When C18H26K2N2O4S4 (space group #2) is calculated with r2SCAN+rVV10, the hole effective mass at 3° from the a axis is 5.5 m₀.